Simulation summary

In3TeSeS [Cm, No. 8], biaxial ε_∥ = +1%, (100) plane; PET-MAD-S 1.6+D3(BJ) (machine-learned potential); E_strained − E_unstrained: 0.848 meV per atom; ⟨σ_∥⟩ (tension positive): 0.423 GPa
Ge7Si5 [P3m1], +3% biaxial strain in the (10-10) plane, other dimensions held; PBE; E_strained − E_unstrained: 21.17 meV per atom; ⟨σ_∥⟩ (tension positive): 4.725 GPa
K2TaNbO6 [P4/mmm, No. 123], biaxial ε_∥ = +0.5%, (110) plane; PBEsol; E_strained − E_unstrained: 0.664 meV per atom; ⟨σ_∥⟩ (tension positive): 1.927 GPa
Hg4GeS6 [Cc, No. 9], biaxial ε_∥ = +1.5%, (001) plane; PBE; E_strained − E_unstrained: 1.811 meV per atom; ⟨σ_∥⟩ (tension positive): 0.825 GPa
Ge3Si3N8 [R3, No. 146], +1.5% uniaxial deformation along [0001]; PET-OMAD-S (machine-learned potential); E_strained − E_unstrained: 2.851 meV per atom; uniaxial normal stress (compression negative): 5.719 GPa
Pb2ZrTiO6 [P4mm], -1% uniaxial strain along [110]; CHGNet 0.3.0 (machine-learned potential); E_strained − E_unstrained: -0.203 meV per atom; uniaxial normal stress (compression negative): 0.091 GPa
BiSbS3, free-standing 2D crystal, biaxial strain ε_∥ = +0.8%; PBEsol; E_strained − E_unstrained: 0.928 meV per atom; mean in-plane stress (σ_xx + σ_yy)/2 (negative in compression): 0.762 N/m
Li2SbNbO6 [R-3, No. 148], +2% uniaxial deformation along [11-20]; PET-OMat-S (machine-learned potential); E_strained − E_unstrained: 2.785 meV per atom; uniaxial normal stress (compression negative): 4.071 GPa